{"formula": "monoclinic CaMn2O5", "sg": "C2/m", "xc": "r2SCAN+U", "ρ [g/cm^3]": 4.45, "E_hull (compound itself excluded from the hull) [meV atom⁻¹]": 217}
{"formula": "Ga3InAs2Sb2 on −0.5%-strained InAs (cation first)", "xc": "DFT (PBEsol)", "unsigned barrier strain [%]": 1.11}
{"formula": "rhombohedral Li2Cd3Cl8", "sg": "R-3m", "xc": "r2SCAN+rVV10", "magnetic moment [μB/atom]": 0.00}
{"formula": "HfO2: the (−111) surface of monoclinic HfO2 with 1 N and 3 H added, and 2 O removed, structure 9247f9", "xc": "Our DFT code (PBEsol)", "energy relative to the starting structure [eV]": -1.34}
{"formula": "monoclinic RhZrTe4", "sg": "P2/m", "xc": "r2SCAN+rVV10", "mean atomic volume [Å3/atom]": 28.0}
{"formula": "SnF2", "sg": "Fm-3m", "xc": "HSE06 hybrid DFT", "calculated band gap E_g [eV]": 4.36}
{"formula": "F–Si(O)(O)–S–Si–OH dimers at −0.5% strain", "xc": "Quantum ESPRESSO (PBE, equivalent core)", "right-atom Si 2p BE shift [eV]": 1.44}
{"formula": "cubic Pa3Np", "sg": "Pm-3m", "xc": "DFT (PBE)", "ρ [g/cm^3]": 15.80, "E_coh per atom [eV/atom]": 6.40, "N(E_F) [per eV per atom]": 1.686}
{"formula": "Cs2Ag2GeS4", "sg": "Pccm", "xc": "r2SCAN meta-GGA", "magnetic moment [μB/atom]": 0.00}
{"formula": "hexagonal ZrBeSi(10-13) surface", "sg": "P63/mmc", "xc": "r2SCAN+rVV10", "surface energy σ [J/m^2]": 2.52}
{"formula": "orthorhombic K2PdO2", "sg": "Immm", "xc": "r2SCAN meta-GGA", "ρ [g/cm^3]": 4.48, "E_hull (compound itself excluded from the hull) [meV atom⁻¹]": -75, "E_coh per atom [eV/atom]": 3.48, "measured": "density = 4.436 g/cm³ (X-ray density, X-ray diffraction)"}
{"formula": "homoepitaxial Cu(100) film grown at 0.1 ML/s, 325 K and +2% strain", "xc": "PBE hop and exchange barriers with kinetic Monte Carlo", "fraction of atoms incorporated into the seed layer by exchange [%]": 0.0}
{"formula": "TmN", "sg": "Fm-3m", "case": "interstitial H", "xc": "r2SCAN meta-GGA", "remark": "4f moments left out", "H–host binding energy for a single guest atom [eV]": -1.17, "relaxation volume Ω_rel of an interstitial hydrogen atom [Å³]": 1.9, "change in total magnetic moment of the cell on adding one H atom [Bohr magnetons]": 0.00}
{"formula": "Si: the Si(001) surface with 1 Cl, 1 Ge and 3 H added, structure 446ae9", "xc": "Our DFT code (PBEsol)", "energy relative to the starting structure [eV]": 0.47}
{"formula": "orthorhombic ZrRhGe", "sg": "Pnma", "xc": "r2SCAN meta-GGA", "calculated band gap E_g [eV]": 0.00}
{"formula": "orthorhombic K2Au2ZrTe4", "sg": "C222", "case": "hydrogen interstitial", "xc": "the study of a defect (r2SCAN+rVV10, against HSE06's band edges)", "ΔE_f of the defect at midgap under optimal growth conditions for its formation [eV]": 1.67, "defect formation energy of interstitial hydrogen in the +1 charge state for E_F at the top of the valence band [eV]": 1.34}
{"formula": "Sr3Sn4Se7", "sg": "Imm2", "xc": "HSE06 hybrid DFT", "calculated band gap E_g [eV]": 1.07}
{"formula": "tetragonal BaRh2B2H", "sg": "I4/mmm", "xc": "r2SCAN meta-GGA", "ρ [g/cm^3]": 7.27, "E_hull (compound itself excluded from the hull) [meV atom⁻¹]": 62, "E_coh per atom [eV/atom]": 5.11, "N(E_F) [per eV per atom]": 0.26}
{"formula": "rock-salt KBr", "sg": "Fm-3m", "xc": "r2SCAN+rVV10", "ρ [g/cm^3]": 2.83, "E_coh per atom [eV/atom]": 3.18, "measured": "density = 2.75 g/cm³ (cubic, specific gravity), cohesive energy = 140.8 kcal/mol, or 3.053 eV per atom (298 K)"}
{"formula": "Ba3Te2O9", "sg": "P63/mmc", "xc": "r2SCAN meta-GGA", "calculated direct gap E_g^dir [eV]": 3.40}
{"formula": "orthorhombic LiAg2VO4", "sg": "Pmn21", "xc": "r2SCAN meta-GGA", "remark": "no self-trapped carrier was found", "self-trapping energy E_ST for electrons [eV]": 0.00}
{"formula": "tetragonal BiTh2N2(101) surface", "sg": "I4/mmm", "xc": "r2SCAN+rVV10", "E_vac − E_F [eV]": 3.96}
{"formula": "hexagonal BaGaGe(10-13) surface", "sg": "P63/mmc", "xc": "r2SCAN+rVV10", "surface energy σ [J/m^2]": 0.81}
{"formula": "tetragonal NdNiRuP2", "sg": "P4/nmm", "xc": "r2SCAN meta-GGA", "ρ [g/cm^3]": 7.81, "E_hull (compound itself excluded from the hull) [meV atom⁻¹]": -7, "N(E_F) [per eV per atom]": 0.51}